[HSE06] zircon (ZrSiO4), Be_Zr: shortest Be–O bond length, q = +3 = 1.55 Å, beryllium displacement from the lattice site in the +3 charge state = 1.19 Å, shortest Be–O bond length, q = +2 = 1.56 Å, beryllium displacement from the lattice site in the +2 charge state = 1.15 Å, shortest Be–O bond length, q = 0 = 1.55 Å, beryllium displacement from the lattice site in the 0 charge state = 1.22 Å
[DD-RSH-CAM] tetragonal PbTiO3 (P4mm), Be on Ti's site: shortest Be–O bond length, q = 0 = 1.52 Å, beryllium displacement from the lattice site in the 0 charge state = 1.21 Å, shortest Be–O bond length, q = -2 = 1.52 Å, beryllium displacement from the lattice site in the -2 charge state = 0.88 Å